Simulation summary

- amorphous form of InGaZnO4, In atom (bonded to 5 O; 3.55 Å from the defect) at interstitial H (charge -1; as H on metal; nearest metals Zn at 1.7 Å, In at 1.8 Å, Ga at 2.9 Å, Zn at 3.0 Å and In at 3.2 Å): DFT-r2SCAN (remark: such values missed their lab check, which had only other elements; a learned potential made the glass; usually not the lowest form at this charge; includes a lasting rearrangement of the glass) C_Q (e²qQ/h) of ¹¹⁵In 248 MHz, asymmetry ηQ of the quadrupole coupling tensor 0.51